DFT results

Formula	Symmetry	Case	Functional	Remark	Energy measured from that of the C2 ordering with an unlike-pair fraction of 67% [meV per atom]
monoclinic ZnHgAs2P2	C2, #5	C2 site ordering, fraction of unlike pairs = 83%	WC	doubtful: it includes the strain energy of another functional's geometry	15.79